Computed values

| crystal | symmetry | case | theory | remark | result |
|---|---|---|---|---|---|
| wurtzite aluminum nitride | - | complex of an aluminum-site vacancy and a hydrogen interstitial defect (V_Al–H_i), charge +1, spin 3/2, about Cs symmetry, nucleus: Al with 4 N at 1.87 to 1.88 Å, 1.88 Å from the atom with the most spin, mean of 2 alike, the lower in isotropic coupling's size of 2 such | DD-PBE0 on HSE06 geometries | a state with opposed spins is lower; the ground state is unsure | Voronoi spin population of the atom 0.001 electrons |
| low quartz (silica) | - | gold interstitial defect (Au_i), charge +2, spin 1/2, about C2 symmetry, nucleus: Si with 4 O at 1.57 to 1.70 Å, 2.91 Å from the atom with the most spin, mean of 2 alike | DD-PBE0 on HSE06 geometries | - | Voronoi spin population of the atom 0.000 electrons |
| monoclinic HfO2 | P21/c | interstitial Ru, charge -1, spin 1/2, about C1 symmetry, nucleus: Ru with 4 O at 2.04 to 2.28 Å and 5 Hf at 2.59 to 2.76 Å, part of the defect and with the most spin | PBEsol on HSE06 geometries | this charge is never the stable one | Voronoi spin population of the atom 0.752 electrons |
| β-silicon nitride | - | substitutional phosphorus on the nitrogen site (PN), charge -1, spin 1/2, on the N site with 3 Si at a mean 1.74 Å, about C1 symmetry, nucleus: P with 3 Si at 2.08 to 2.18 Å, part of the defect, 2.18 Å from the atom with the most spin | r2SCAN on HSE06 geometries | this charge is never the stable one | Voronoi spin population of the atom 0.005 electrons |
| 4H-SiC | P63mc | F on C's site next to a vacancy of Si, 4H polytype, charge -2, spin 1/2, on the hexagonal site of Si and the quasi-cubic site of C, about C1 symmetry, nucleus: Si with 4 C at 1.83 to 1.92 Å, 1.83 Å from the atom with the most spin | HSE06 | - | Voronoi spin population of the atom 0.010 electrons; PAW-sphere s spin population of the atom -0.004 electrons; N_p↑ − N_p↓ in the atom's PAW sphere -0.008 electrons; d-orbital spin population in the atom's PAW sphere 0.011 electrons |
| diamond cubic silicon | Fd-3m | hafnium interstitial defect (Hf_i), charge +2, spin 1, about C3v symmetry, nucleus: Si with 4 Si at 2.34 to 2.45 Å and 1 Hf at 2.85 Å, 2.85 Å from the atom with the most spin, mean of 3 alike | r2SCAN on HSE06 geometries | the ground state is unsure | Voronoi spin population of the atom 0.125 electrons |
| monoclinic zirconium dioxide | - | complex of an oxygen-site vacancy and a zirconium-site vacancy (VO–VZr), charge -3, spin 1/2, on the O site with 3 Zr at a mean 2.09 Å, about C1 symmetry, nucleus: Zr with 7 O at 2.06 to 2.28 Å, 3.39 Å from the atom with the most spin | r2SCAN on HSE06 geometries | - | Voronoi spin population of the atom 0.013 electrons |
| hexagonal lanthana | P-3m1 | complex of an oxygen-site vacancy and an oxygen-site vacancy (VO–VO), charge -3, spin 3/2, on the O site with 4 La at a mean 2.39 Å and the O site with 4 La at a mean 2.39 Å, about C2h symmetry, nucleus: O with 4 La at 2.33 to 2.44 Å, 4.6 Å from the atom with the most spin, mean of 4 alike | r2SCAN on HSE06 geometries | the ground state is unsure | Voronoi spin population of the atom 0.039 electrons |
| zinc-blende SiGe | - | complex of a germanium-site vacancy and a silicon-site vacancy (VGe–VSi), an ordered alloy, charge -3, spin 1/2, about C1 symmetry, nucleus: Si with 3 Ge at 2.48 to 2.60 Å and 1 Si at 2.80 Å, 4.29 Å from the atom with the most spin | r2SCAN on HSE06 geometries | sensitive to the k-mesh | Voronoi spin population of the atom -0.004 electrons |
| cubic gallium phosphide | - | gallium self-interstitial (Ga_i), charge 0, spin 1/2, about Cs symmetry, nucleus: Ga with 3 P at 2.38 to 2.62 Å and 4 Ga at 2.67 to 2.76 Å, part of the defect, 2.67 Å from the atom with the most spin | PBEsol on HSE06 geometries | this charge is never the stable one; the state is in doubt | Voronoi spin population of the atom 0.050 electrons |
| cassiterite (tin dioxide) | - | oxygen self-interstitial (O_i), charge +1, spin 1/2, about C1 symmetry, nucleus: Sn with 6 O at 1.96 to 2.10 Å, 2.09 Å from the atom with the most spin | HSE06 | - | Voronoi spin population of the atom 0.000 electrons; PAW-sphere s spin population of the atom -0.001 electrons; N_p↑ − N_p↓ in the atom's PAW sphere -0.001 electrons; d-orbital spin population in the atom's PAW sphere 0.002 electrons; f-orbital spin population in the atom's PAW sphere 0.001 electrons |
| cubic diamond (carbon) | - | substitutional copper dopant (CuC), charge -2, spin 1/2, about Cs symmetry, nucleus: C with 4 C at 1.53 to 1.55 Å, 3.87 Å from the atom with the most spin, mean of 2 alike | r2SCAN on HSE06 geometries | - | Voronoi spin population of the atom 0.014 electrons |